First-principles data

Task: estimate the r2SCAN meta-GGA result for SnGa2PdCa (No. 107) (remark: without LO-TO splitting).
Answer: top zone-centre optical mode 190 1/cm

Q: What does HSE06 hybrid DFT give for VRu3Ta2N6 (No. 187)?
A: The theoretical energy gap is 0.00 eV.

Q: What does optB88-vdW give for ordered NbOI0.5Br1.5 (No. 1) (uniaxial strain ε = +2% along [010])?
A: The average volume per atom is 24.3 Å³/atom.

Task: estimate the r2SCAN+D3(BJ) result for ordered WS1.5Te0.5 (No. 6).
Answer: lowest Γ-point phonon frequency excluding acoustic modes (imaginary reported as negative) 111.7 1/cm